Simulation summary

the reaction Mo(NH3)(PF3)* → Mo(PF3)* + NH3* on Mo/N-terminated β-Mo2N(001)
functional: rev-vdW-DF2
Mo-N distance in the transition state (breaking bond): 2.53 Å
magnitude of the transition state's imaginary frequency (rigid slab): 110 cm-1
net Bader charge on the adsorbate in the transition state: -0.10 e
zero-point correction to the forward barrier: -0.04 eV

reaction Mo(N(CH3)2)4* → Mo(N(CH3)2)3* + N(CH3)2* on Mo(110) precovered with 24.0 B per nm², periodic surface cell of 1.75 square nanometres
functional: rev-vdW-DF2
remark: the saddle has no imaginary mode on a rigid slab; the surface itself rearranges; the search may have missed a lower arrangement of the layer
Mo-N distance in the transition state (breaking bond): 2.82 Å
net Bader charge on the adsorbate in the transition state: -0.19 e
zero-point correction to the forward barrier: -0.05 eV